r2SCAN+rVV10 run on diamond(100)(2×1) + 7.9 O/nm², adsorbed on the bare symmetric-dimer surface, removal of one surface atom as CO2(g), 1.01 nm² surface cell (remark: not checked against measurements; a rebuilt layer, which a real surface needn't reach; an upper bound; r2SCAN+rVV10's magnetism here may be an artefact) finished: ΔE_removal at the most favorable site found, with any ligands drawn from the surface = 1.46 eV
RPBE//r2SCAN+rVV10 run on 13.1 Br atoms nm⁻² on initially bare Si₀.₅Ge₀.₅(100) with p(2×2) buckled dimers, removal of one surface atom as GeBr2(g), 1.23 nm² surface cell (remark: not checked against measurements; a rebuilt layer, which a real surface needn't reach; an upper bound; one random arrangement of the alloy) finished: ΔE_removal at the most favorable site found, with any ligands drawn from the surface = -0.03 eV
r2SCAN+rVV10 run on NH₂/H-terminated GaN(101̄0) (NH₂ on every top Ga, H on every top N) with 6.1 HCl nm⁻² adsorbed, removal of one surface atom as GaCl3(g), 0.99 nm² surface cell (remark: not checked against measurements; an upper bound) finished: ΔE_removal at the most favorable site found, with any ligands drawn from the surface = 3.93 eV
r2SCAN+rVV10 run on O-precovered W(110) (θ_O = 0.5 ML, 2×1, threefold hollows) after F adsorption to a coverage of 14.2 nm⁻², removal of one surface atom as WOF4(g), 1.13 nm² surface cell (remark: not checked against measurements; a rebuilt layer, which a real surface needn't reach; an upper bound) finished: ΔE_removal at the most favorable site found, with any ligands drawn from the surface = 1.74 eV